Formula & Space group & System & Method & Site-averaged isotropic magnetic shielding of ¹⁷O [ppm] & Intersite ¹⁷O chemical shielding spread [ppm] \\
\hline
O12Sc6Te & #148 & element: O & r2SCAN-L & -109 & 166 \\